Calculated properties

crystal  case  method  remark  result
the reaction Ti(N(CH3)2)2Cl2* + H* → Ti(N(CH3)2)2Cl* + HCl* on Si-terminated C54-TiSi2(111)  -  RPBE//rev-vdW-DF2  this method puts whole depositions too far uphill  Δ_rE for separately adsorbed species 1.12 eV
otherwise clean Si₀.₇₅Ge₀.₂₅(001)(2×1) of an unrelaxed epilayer lattice-locked to silicon, −1.0% biaxial strain  reaction H* + H* → H2(g) (recombinative desorption) at neighbouring atoms of two dimers in one row (Si-H and Ge-H), A = 2.36 nm² per surface cell  rev-vdW-DF2//r2SCAN+rVV10  not checked against measurements; one random arrangement of the alloy  E_rxn to fully separated products 0.99 eV; ΔE(ads. products), pre-desorption reaction energy 0.92 eV; desorption energy of the gaseous product 0.07 eV
the reaction RuOF* → RuO* + F* on Ru(0001) precovered with 23.6 B per nm²  1.02 nm² cell  rev-vdW-DF2  this method puts whole depositions too far uphill; a pose with a barely broken bond is lower; an adsorbed state may be short-lived; the surface itself rearranges; the layer rearranges into a lower form than its reference; the layer has a lower arrangement that the search missed; the search may have missed a lower arrangement of the layer  Δ_rE for separately adsorbed species -0.75 eV
CH₂NH_ad → CH₂_ad + NH_ad on NiSi(010) (Ni/Si-term., b < a < c)  -  r2SCAN+rVV10//rev-vdW-DF2  not checked against measurements  Δ_rE for separately adsorbed species -0.61 eV
elementary step CH₃C(CH₃)NC(CH₃)N* → CH₃C(CH₃)N* + CH₃CN* on CoSi(100) with mixed Co/Si termination  -  RPBE//rev-vdW-DF2  not checked against measurements  Δ_rE for separately adsorbed species -0.57 eV
clean molybdenum (110) surface  reaction [C5H13O2Si]* + Hf(NMe2)4 → NMe2* + [C5H13O2Si]Hf(NMe2)3* (Hf(NMe2)4 = tetrakis(dimethylamido)hafnium) at a full inhibitor layer of trimethoxy(propyl)silane (bound by Si(nPr)(OMe)3 → SiC5H13O2* + CH2O* + ½ H2; 2.0 per nm²), A = 1.54 nm² per cell  optB88-vdW//r2SCAN+rVV10  not checked against measurements; a product has no bond to the surface, and might desorb; other bonds change too  final-state energy with products adsorbed, relative to reactants at infinite separation -0.07 eV
HfO₂ glass  reaction Hf-O + H2 → Hf-H + H-O of one molecule with one Hf-O bond, mean from a sample of 3 typical bonds  rev-vdW-DF2 on r2SCAN+rVV10 geometries  the same calculation in r2SCAN+rVV10 missed its lab check on reaction energies; a learned potential made the glass; the search is unsure in glasses with a metal; at some sites the attacked bond doesn't fully break  ΔE_r with respect to the isolated gas molecule and the empty glass host (exothermic if < 0) 1.97 eV
elementary step cyclo[C(CH₂CH₃)CH₂CH₂CH₂CH]_ads → cyclo[C(CH₂CH₃)CH₂CH₂CHCH]_ads + H_ads at the Al-terminated RuAl(100) surface  -  rev-vdW-DF2  not checked against measurements  Δ_rE for separately adsorbed species 0.17 eV
H transfer from adsorbed cyclo[CH₂CH₂CH₂CH₂CHCH] to the Si-terminated tetragonal MoSi₂(112) surface to form adsorbed cyclo[CH₂CH₂CH₂CHCHCH]  -  RPBE//rev-vdW-DF2  not checked against measurements  Δ_rE for separately adsorbed species -0.06 eV
the reaction BBB* → B2* + B* on Al/Ni-terminated NiAl(110)  -  RPBE//rev-vdW-DF2  not checked against measurements; the surface itself rearranges  Δ_rE for separately adsorbed species 0.38 eV
reaction cyclo[CH2CH2CH2CHCHCH]* → chd* + H* on Mo/N-terminated β-Mo2N(001)  chd: 1,3-cyclohexadiene  optB88-vdW//rev-vdW-DF2  not checked against measurements  Δ_rE for separately adsorbed species -0.26 eV
the reaction Al(CH3CH(CH2)CH3)3F* + IrF5* → Al(CH3CH(CH2)CH3)2F* + Ir(CH3CH(CH2)CH3)F5* on Al/Ir-terminated IrAl(110)  -  r2SCAN+rVV10//rev-vdW-DF2  this method puts whole depositions too far uphill; a bond is so stretched that an adsorbate may be little more than its pieces  Δ_rE for separately adsorbed species -1.06 eV